Calculated properties

With r2SCAN with HSE06 band edges, we obtain for Li on Si's site in zinc-blende GeSi [F-43m] (in the growth that favours it most, with chemical potentials relative to the elements of -0.6 eV for Li and 0 eV for Si) (remark: not checked against measurements) a formation energy with Fermi level at valence band top (charge 0) of 3.01 eV and a formation energy with Fermi level at valence band top (charge -2) of 3.98 eV.
With r2SCAN on HSE06 geometries, we obtain for a Si–O defect pair (Si_In–Oᵢ) in c-indium oxide (charge +2, spin 1/2, on the In site with 6 O at a mean 2.19 Å, about C1 symmetry, nucleus: O with 1 O at 1.32 Å and 1 Si at 1.87 Å, part of the defect and with the most spin) a net spin on the atom (in its Voronoi cell) of 0.464 electrons.
Calculations on an extra K atom in amorphous Zn2SiO4 (charge +1, mean over cells) with RPA on r2SCAN's orbitals (remark: not checked against measurements; a learned potential made the glass; a lower path may be missing; from 1 of 2 cells) yield a change from r2SCAN in the barrier to migrate 10 Å from its lowest site of 0.15 eV.
With r2SCAN, we obtain for C15 Mo₂Zr [Fd3̄m] a lattice constant a of 7.594 Å. In the lab, it shows a = 7.596 Å (C15).
Calculations on the addition reaction MoO₂F₂ + Si₂H₆ → Mo(SiH₃O)₂F₂ in the gas phase with PBE0-D3(BJ)//ωB97X-D3(BJ) (remark: not checked against measurements) yield a reaction enthalpy at 298 K of -113.5 kJ/mol.
Calculations on the reaction OH(surface) + 1/2 F2(g) → F(surface) + 1/2 O2(g) + 1/2 H2(g) on β-Si₃N₄(0001) (6.0 OH/nm², 6.0 NH/nm²) after F substitution of 4.0 OH/nm² (1.50 nm² supercell) with RPBE//r2SCAN+rVV10 (remark: not checked against measurements; the starting surface has a lower form) yield a mean reaction energy (from zero up to this coverage) of -0.81 eV.
With PBE0-D3(BJ), we obtain for the gas-phase reaction TiCl3(OiPr) → TiCl3 + OiPr (remark: not checked against measurements) a bond dissociation enthalpy at 298 K of 388.1 kJ/mol and a reaction entropy at 298 K and 1 bar of 175 J/(mol K).
With RPBE-D3//r2SCAN+rVV10, we obtain for (benzene)(1,3-cyclohexadiene)ruthenium adsorbed on α-cristobalite SiO2(101) with 4.9 single silanols per nm² (coverage 0.61 per nm², intact) (remark: the same calculation in r2SCAN+rVV10 missed its lab check) an adsorption energy (negative if bound) of -0.76 eV.
Calculations on the aqueous cleavage of the Si-H bond of SiH(SiH3)2-H (a cluster model of silicon) by HCl (3 further explicit waters, etchant at 1 mol/L, its parts already together, direct path with no adduct) with ωB97M-V/SMD//B3LYP-D4 (remark: this method missed its lab check) yield a gas-phase electronic part of the Gibbs energy barrier at 25 °C of 18.6 kJ/mol, a continuum solvation part of the Gibbs energy barrier at 25 °C of 45.1 kJ/mol, a zero-point part of the Gibbs energy barrier at 25 °C of -3.3 kJ/mol, a thermal enthalpy part of the Gibbs energy barrier at 25 °C of 4.3 kJ/mol and an entropic (-TΔS) part of the Gibbs energy barrier at 25 °C of 41.4 kJ/mol.
Calculations on the reaction Ru(dmbd)(CO)3 → Ru(dmbd)(CO)2* + CO* (Ru(dmbd)(CO)3 = tricarbonyl(2,3-dimethylbutadiene)ruthenium) at a full inhibitor layer of aniline (bound by aniline → C6H6N* + ½ H2; 1.9 per nm²) on Ru(0001) (clean surface) (surface cell area 1.57 nm²) with r2SCAN+rVV10 yield a reacting Ru-C distance at the transition state (shorter of two) of 2.16 Å and a reacting Ru-C distance at the transition state (longer of two) of 2.40 Å.
Calculations on a lone nickel adatom on Ni(110) with transition-state theory on r2SCAN+rVV10 with RPBE's prefactor (remark: this method missed its lab check on barriers) yield a rate per path of hopping in the easiest direction (25 °C) of 1.5e+06 s⁻¹, a rate per path of hopping in the easiest direction (100 °C) of 2.6e+07 s⁻¹, a rate per path of hopping in the easiest direction (250 °C) of 6.4e+08 s⁻¹ and a rate per path of hopping in the easiest direction (400 °C) of 3.8e+09 s⁻¹.
With PBEsol, we obtain for a F–vacancy defect pair (F_O–V_O) in α-alumina (minimum-energy geometry along the jump path) (remark: the pair may not be bound; a rival form or path lies close; not checked against measurements) a relaxation volume (charge +3, Fermi level at the valence band top) of 6.5 Å³ and a relaxation volume (charge +3, Fermi level at the conduction band bottom) of 31.1 Å³.